## LaSc2Ga4 (space group Immm, no. 71), (100) surface, 4.1 Å film
HSE06 results
remark: doubtful: it includes the strain energy of another functional's geometry
γ_surf: 1.3 J/m²